DFT results

- stepped H-covered Si(001)-(2×1) with SB steps of the nonrebonded type, reaction SiH4(g) + H* → SiH3* + H2(g) (exchange with a surface group; the molecule's Si atom gives one of its own H atoms to the leaving group, and takes the surface's) at a surface Si atom at a step's edge, 4.73 nm² cell: ωB97M-V//r2SCAN+rVV10 with a CCSD(T) cluster correction (remark: not checked against measurements; a lower path may exist) activation barrier from the adsorbed state 2.54 eV, TS energy vs. separated reactants 2.30 eV, reverse barrier height with respect to the products in their adsorbed state 2.35 eV, max(E<sub>j</sub> − E<sub>i</sub>) over all states i and later states j of the reaction path, including the desorbed state 2.54 eV
- α-cristobalite SiO<sub>2</sub>(101) surface with a coverage of 4.9 F/nm², etch step (*O)3SiF + FNO(g) → (*O)2SiF2 + *ONO (FNO breaking the Si-O back bond), 1.63 nm² cell: RPBE//r2SCAN+rVV10 (remark: r2SCAN+rVV10 missed its lab check on barriers; a lower path may exist) energy barrier from the adsorbed reactants to the transition state 1.04 eV, E<sub>TS</sub> (relative to separated reactants) 1.12 eV, reverse activation barrier 0.03 eV, overall reaction barrier, taken as the greatest climb from any state to one after it 1.12 eV